First-principles data

Formula  System  Theory  Remark  Shortest bond length Hf-O [Å]  Longest bond length Hf-O [Å]  Shortest bond length Hf-Cl (to the adsorbate) [Å]  Longest bond length Hf-Cl (to the adsorbate) [Å]
clean (001)-oriented monoclinic HfO2 surface  surface Hf atom (bonded to 4 O, and to 2 Cl of the adsorbate; 0.8 Å below the adsorbate-free surface's top heavy atom) beside intact adsorbed ZrCl4, surface coverage 0.95 nm⁻²  r2SCAN+rVV10  the surface is metastable, as it has a lower form; partly dissociated, with a bond stretched by over 18%; a bond of the surface opens  1.91  2.17  2.63  2.78